Simulation summary

When S on O's site in LiTlHPO3 (space group C2) (site 4c at 0.15 0.56 0.59) is calculated with hybrid DFT (HSE06), the (+/0) level relative to the valence band maximum is 0.87 eV and the (+/0) level's depth below the conduction band minimum is 4.27 eV.
We ran r2SCAN+rVV10 on the monoclinic Ba2 Se5 Te1(001) surface (space group Cm, No. 8) (top layer Te, then BaSe2, from the bulk band edges) and found that its electron affinity (EA) is 3.70 eV.
We ran r2SCAN with HSE06 band edges on a native Al interstitial in orthorhombic Al1 Ga1 N2 (space group Pmc2_1, No. 26) (at the allowed chemical potentials that minimize its formation energy) (remark: further charges may be stable) and found that its E_form (E_F at midgap) is 6.50 eV.
We ran DFT (r2SCAN) on a random alloy of Hf0.5Ta0.5C (space group Fm-3m, No. 225) and found that its E_mix is -29.4 meV per atom, its interaction parameter Ω is -0.236 eV per shared site, its density ρ is 13.57 g/cm^3 and its volume expansion relative to Vegard's rule is -0.5 %.
We ran DFT (r2SCAN) on the hexagonal close-packed Y(10-11) surface (top layer Y, then Y) and found that its Δz of surface Y (positive away from the slab center) is -0.09 Å.
When P at the Se position in monoclinic Cs1 Ga1 Se3 (space group P2_1/c, No. 14) (4e site (0.05, 0.68, 0.86)) is calculated with r2SCAN+rVV10 with HSE06 band edges, the (+/0) level relative to the valence band maximum is 0.74 eV, the (+/0) level's depth below the conduction band minimum is 1.99 eV, the (0/-) level relative to the valence band maximum is 0.84 eV and the (0/-) level's depth below the conduction band minimum is 1.89 eV.
When N on O's site in baddeleyite-type TiO2 (space group P21/c) (site 4e at 0.05 0.74 0.54) is calculated with r2SCAN with HSE06 band edges (remark: further charges may be stable), the photoluminescence linewidth at 300 K for recombination of a conduction-band electron with the defect in charge state 0 is 0.63 eV.
When C at the O position in tetragonal O6 Sc2 Te1 (space group P4_2/mnm, No. 136) (crystallographic site 4f, (x, y, z) = (0.29, 0.29, 0)) is calculated with r2SCAN with HSE06 band edges (remark: further charges may be stable), the number of singly occupied orbitals in the +4 charge state is 0.00, the number of singly occupied orbitals in the +2 charge state is 0.00, the number of singly occupied orbitals in the +1 charge state is 1 and the number of singly occupied orbitals in the -2 charge state is 0.00.